DFT results

Sc₂AlP₃ (P6̄m2), on the lattice of Sc2AlAs3 by DFT (PBE) → average distance from each atom to its closest neighbor 2.724 Å, average nearest-neighbor distance at the 6-coordinate P site 2.735 Å
TaNbN (Cm), -1.6% biaxial strain in the (001) plane by DFT-LDA → electronic DOS in a window of about ±0.2 eV centered on the Fermi energy 0.361 states/eV per atom
LiCuFBr (P3m1) by DFT (PBEsol) → enthalpy of formation -1.26 eV per atom
Sm₂TiAlO₆ (R3̄) by SevenNet-0 (machine-learned potential) (remark: without LO-TO splitting) → maximum zone-center phonon frequency (no LO-TO splitting) 671 cm-1